Computed values

Calculations on a surface Hf atom (bonded to 5 O and F, and to Cl of the adsorbate; 3.4 Å below the adsorbate-free surface's top heavy atom) beside intact adsorbed AlCl3 on HfO$_{2}$ (amorphous, 6.7 surface F per nm²) (adsorption density 0.84 nm⁻²) with r2SCAN on r2SCAN+rVV10 geometries (remark: one small patch, and a learned potential made the glass; the surface is metastable, as it has a lower form) yield a Q$_{Bader}$ of Hf (ground state) of 2.61 e and a Bader charge on Hf in the core-hole state, including the charge of the hole of 2.75 e.